Simulation summary

crystal	symmetry	system	functional	remark	result	expt.
Ga3Tl3Se5Te	Cm	-	r2SCAN+D3(BJ)	-	lattice parameter along the a axis 20.29 Å; lattice parameter b 3.967 Å; c lattice constant 9.552 Å; mass per unit volume 6.493 g/cc; average nearest-neighbor distance 2.508 Å; lattice parameter β (conventional cell) 116.5 degrees	-
TiGeSi(010) surface	Imm2	thickness t = 8.7 Å	LDA	-	vacuum work function 4.49 eV	-
TlI	-	(110) film, about 15 Å thick	r2SCAN	-	calculated bandgap 1.84 eV	-
LuThAl6	P-6m2	(11-20) surface, 15.7 Å film	PBEsol	-	surface energy σ 1.48 J/m²	-
TiSiC2	P3m1	neutral C-on-Si antisite (site 2 of 2), 32-atom cell	HSE06	-	calculated widest band gap in the vicinity of the Fermi level 1.677 eV; calculated HOMO-LUMO gap 1.677 eV	-
ordered As2S1.5Se1.5	Cm	nanosheet, 1L	HSE06@PBE	-	CBM depth below vacuum 4.18 eV	-
ScNbInC (scandium niobium indium carbide)	P63mc	-	PBE	without LO-TO splitting	maximum zone-center phonon frequency (no LO-TO splitting) 567 cm⁻¹	-
Mg2ZnO3	Immm	-	HSE06	-	calculated E_g^dir 4.992 eV	-
Ga4TeSeS2	P3m1	-	r2SCAN+D4	-	mean atomic volume 24.5 Å^3/atom	-
monoclinic ZrO2(001) surface	-	thickness t = 5.2 Å	PBEsol	-	CBM depth below vacuum 3.20 eV	ZrO2 (phase not stated): electron affinity = 2.5 eV
Al4Te2SeS	Pm	As substituting for S (As_S), 1/4 substitution	PBE	-	total magnetic moment per cell 0.996 Bohr magnetons; max. atomic spin moment m_s 0.254 Bohr magnetons	-
TaWC2 (tantalum tungsten carbide)	P-6m2	neutral Ta antisite on the W site (Ta_W), supercell size: 32 atoms, reference: pure elements	PET-MAD-S 1.6 (machine-learned potential)	-	formation energy -1.39 eV	-
InGa2P3 (indium gallium phosphide)	I-4m2	(100) facet, thickness t = 3.9 Å	PBEsol	-	calculated E_g^dir 1.543 eV	-
Mg2Pb intermetallic	P-3m1	(10-10) facet, thickness t = 8.8 Å	PBEsol	-	DOS within ~0.2 eV of E_F 0.502 states/eV per atom	-
Al4PAs2Sb	Pm	neutral vacancy on the As sublattice (V_As) (site 2 of 2), 32-site supercell	PBEsol+D3	doubtful	total magnetic moment per cell 0.489 Bohr magnetons; max. atomic spin moment m_s 0.101 Bohr magnetons	-
SnNbS2Se2	P2/m	-	PBE+D3(BJ)	doubtful: the cell's symmetry or starting geometry may have kept it from a lower structure	DOS within ~0.2 eV of E_F 0.461 states/eV per atom	-
In2AlP2As	Cm	-	SevenNet-l3i5+D3(BJ) (machine-learned potential)	-	mean atomic volume 24.6 Å^3/atom	-
NbWS4	-	Ta substituting for Nb in a sheet, 1 in 6	PBE	-	vacuum work function 5.93 eV	-
Nb2TaNaK2O9	Pm	-	r2SCAN	-	alloy formation enthalpy from the Amm2 parent compounds K3TaNb2O9 and Na3TaNb2O9 1.087 meV per atom	-
ordered Ba0.5Sr0.5O(11-20) surface	R-3m	thickness t = 7.6 Å	HSE06@PBE	-	calculated bandgap 3.03 eV	-
AlAgSSe	Cc	-	PET-OMAD-S+D3(BJ) (machine-learned potential)	without LO-TO splitting	maximum zone-center phonon frequency (no LO-TO splitting) 443 cm⁻¹	-
AlInNSb	R3m	S substituting for Sb (S_Sb), 1/7 substitution	r2SCAN	-	energy of substitution -2.26 eV	-
MgCd2ZnO4	P3m1	neutral Zn interstitial, 32-atom cell, from the pure elements	PET-OMat-S (machine-learned potential)	-	formation energy 0.96 eV	-
zinc-blende SnC	-	-	MACE-MPA-0+D3(BJ) (machine-learned potential)	-	mean atomic volume 15.7 Å^3/atom	-